First-principles data

Hf2TiS4Se2, neutral S vacancy (next to 3 Hf) in a sheet, 27-atom cell | r²SCAN | valence band maximum below the vacuum level: 5.36 eV